Computed values

| crystal | symmetry | system | theory | remark | lattice thermal conductivity (LTC) at T = 200 K [W/(m·K)] | lattice thermal conductivity (LTC) at T = 400 K [W/(m·K)] | lattice thermal conductivity (LTC) at T = 600 K [W/(m·K)] |
|---|---|---|---|---|---|---|---|
| C | Fd3̄m | substitutional F, neutral charge state, 1 unpaired electron, defect concentration 1 × 10²⁰ cm⁻³ | PBEsol (partly with r2SCAN force constants) + T-matrix and Boltzmann transport | the same calculation in r2SCAN missed its lab check; leaves out scattering by the defect's spin or reorientation; from a small supercell, whose images affect the defect strongly | 1210 | 502 | 418 |
| c-BN | - | Mg substitutional on B, charge state +1, 2 unpaired electrons, free-carrier scattering neglected, defect concentration 1 × 10²⁰ cm⁻³ | HSE06 (partly with r2SCAN force constants) + T-matrix and Boltzmann transport | the same calculation in r2SCAN missed its lab check on dopants that give free carriers; the defect's scattering is probably a little low; leaves out scattering by the defect's spin or reorientation; rough, as its spin state depends on the k-points | 646 | 316 | 264 |
| Ga1 In1 O4 Zn1 | R3m | Sn substitutional on Ga, ordered structure, charge state +1, phonon-carrier scattering neglected, defect concentration 1×10²⁰ cm⁻³, directionally averaged | HSE06 (partly with r2SCAN force constants) + T-matrix and Boltzmann transport | the same calculation in r2SCAN missed its lab check on dopants that give free carriers; the defect's scattering is probably a little low; the real, disordered material conducts heat much less well | 40.5 | 16.9 | 10.7 |
| MgO | Fm-3m | C on Mg's site, charge +2, C relaxed off the site, no free-carrier scattering, 1e20 defects/cm³ | HSE06 (partly with r2SCAN force constants) + T-matrix and Boltzmann transport | the same calculation in r2SCAN missed its lab check on dopants that give free carriers; the defect's scattering is probably a little low | 52.2 | 28.5 | 19.6 |
| 4H-SiC | P63mc | vacancy on C's site, 4H polytype, quasi-cubic (k) C site, charge +2, no free-carrier scattering, 1e20 defects/cm³, averaged over directions | HSE06 (partly with r2SCAN force constants) + T-matrix and Boltzmann transport | the same calculation in r2SCAN missed its lab check on dopants that give free carriers; the defect's scattering is probably a little low; from a small supercell, whose images affect the defect strongly; a lower structure may have been missed; this charge state may not be the stable one | 320 | 140 | 96.2 |
| tetragonal GeO₂ | - | vacant Ge lattice site, -4 charge state, 1 × 10²⁰ defects per cm³, excluding scattering by free carriers, isotropic average | r2SCAN + T-matrix and Boltzmann transport | this method missed its lab check on dopants that give free carriers; the defect's scattering is probably a little low; the change in the bonds probably reaches beyond the atoms calculated; a lower structure may have been missed; this charge state may not be the stable one | 51.2 | 26.7 | 18.4 |
| β-Si3N4 | P63/m | Be on Si's site, charge -2, no free-carrier scattering, 1e20 defects/cm³, averaged over directions | r2SCAN + T-matrix and Boltzmann transport | this method missed its lab check on dopants that give free carriers; the defect's scattering is probably a little low; the change in the bonds probably reaches beyond the atoms calculated; this method makes the pure crystal's conductivity far too high | 267 | 114 | 71.6 |
| bixbyite In₂O₃ | Ia3̄ | P substitutional on In, In site with C2 symmetry, charge state +2, free-carrier scattering neglected, defect concentration 1 × 10²⁰ cm⁻³ | HSE06 (partly with r2SCAN force constants) + T-matrix and Boltzmann transport | the same calculation in r2SCAN missed its lab check on dopants that give free carriers; the defect's scattering is probably a little low | 11.3 | 6.49 | 4.85 |
| wurtzite ZnO | P6₃mc | Fe substitutional on Zn, charge state +1, 5 unpaired electrons, free-carrier scattering neglected, defect concentration 1 × 10²⁰ cm⁻³, directionally averaged | HSE06 (partly with r2SCAN force constants) + T-matrix and Boltzmann transport | the same calculation in r2SCAN missed its lab check on dopants that give free carriers; the defect's scattering is probably a little low; leaves out scattering by the defect's spin or reorientation | 83.9 | 35.0 | 21.1 |
| sapphire (Al₂O₃) | - | P substitutional on O, neutral defect, S = 1/2, concentration 1 × 10²⁰ cm⁻³, directionally averaged | HSE06 (partly with r2SCAN force constants) + T-matrix and Boltzmann transport | the same calculation in r2SCAN missed its lab check; leaves out scattering by the defect's spin or reorientation | 46.2 | 21.0 | 14.3 |
| cubic AlAs | - | Sb substitutional on Al, charge +2, defect conc. 1E20 cm-3, w/o free-carrier scattering | r2SCAN + T-matrix and Boltzmann transport | this method missed its lab check on dopants that give free carriers; the defect's scattering is probably a little low | 47.7 | 28.6 | 20.9 |
| zinc-blende GeSi | - | Sb substitutional on Ge, ordered approximant, net defect charge +1 e, 1×10²⁶ defects/m³, e-ph scattering omitted | r2SCAN + T-matrix and Boltzmann transport | this method missed its lab check on dopants that give free carriers; the real, disordered material conducts heat much less well | 106 | 59.6 | 42.6 |
| zinc-blende GaAs | F4̄3m | P substitutional on Ga, defect charge +1, spin moment 1 μ_B, 1×10²⁰ defects per cm³, phonon-electron scattering not included | PBEsol (partly with r2SCAN force constants) + T-matrix and Boltzmann transport | the same calculation in r2SCAN missed its lab check on dopants that give free carriers; the defect's scattering is probably a little low; leaves out scattering by the defect's spin or reorientation; from a small supercell, whose images affect the defect strongly | 25.8 | 15.0 | 10.6 |
| ZB InP | - | F substitutional on P, 1×10²⁰ cm⁻³ defects in the +2 charge state, F displaced from the lattice site on relaxation, without phonon–carrier scattering | PBEsol (partly with r2SCAN force constants) + T-matrix and Boltzmann transport | the same calculation in r2SCAN missed its lab check on dopants that give free carriers; the defect's scattering is probably a little low; rough, as an atom is too loosely held to be harmonic | 14.7 | 9.30 | 6.84 |
| 2H-AlN | - | interstitial Ni atom, neutral defects, 1 × 10²⁰ cm⁻³, directionally averaged | HSE06 (partly with r2SCAN force constants) + T-matrix and Boltzmann transport | the same calculation in r2SCAN missed its lab check | 224 | 119 | 83.4 |
| diamond cubic Si | - | substitutional Ru, neutral point defects, number density 1·10²⁰ cm⁻³ | PBEsol (partly with r2SCAN force constants) + T-matrix and Boltzmann transport | the same calculation in r2SCAN missed its lab check; from a small supercell, whose images affect the defect strongly | 96.3 | 51.8 | 36.1 |